Calculated properties

| Crystal | Space group | Functional | Remark | ΔH_mix relative to Lu₂C₃N₆ (R32) and In₂C₃N₆ (R32) [meV atom⁻¹] |
|---|---|---|---|---|
| rhombohedral InLuC₃N₆ | R3 | LDA | doubtful: it includes the strain energy of another functional's geometry | 2.932 |